Calculated properties

bct tin in I4/mmm by DFT-r2SCAN → average DOS within approximately ±0.2 eV of the Fermi level 0.516 states/eV per atom, Fermi velocity averaged over the Fermi surface 15.73 10⁵ m/s, shear modulus (VRH average) 11.29 GPa, VRH Young's modulus 31.57 GPa, C11 60.72 GPa, C12 39.31 GPa [lab value: Sn (I41/amd): shear modulus 18 GPa (cast); Sn (tetragonal, I41/amd): Young's modulus 49.9 GPa]
SnTiTe4 in P2/m by GAM → average DOS within approximately ±0.2 eV of the Fermi level 0.481 states/eV per atom
V3Fe in Pm-3n by AM05 → average DOS within approximately ±0.2 eV of the Fermi level 0.801 states/eV per atom
LuZnPTe in R-3m by vdW-DF-C09 → average DOS within approximately ±0.2 eV of the Fermi level 0.084 states/eV per atom
PtAl in R-3m by OFR2 → average DOS within approximately ±0.2 eV of the Fermi level 0.263 states/eV per atom, Fermi velocity averaged over the Fermi surface 10.00 10⁵ m/s
WNb2Ge2Si4 in C2/m, under uniaxial strain of +2% in the [001] direction by DFT-r2SCAN → average DOS within approximately ±0.2 eV of the Fermi level 0.260 states/eV per atom, E(ε) − E(0) 6.730 meV atom⁻¹, axial stress under uniaxial loading (tensile positive) 7.121 GPa
Cr4BC in I422, (001) in-plane biaxial strain of -0.8% by DFT-r2SCAN → average DOS within approximately ±0.2 eV of the Fermi level 0.772 states/eV per atom, E(ε) − E(0) 2.105 meV atom⁻¹, average in-plane stress (tensile positive) -4.768 GPa
SrAuNiBiSb in P4/nmm by DFT-r2SCAN → average DOS within approximately ±0.2 eV of the Fermi level 0.367 states/eV per atom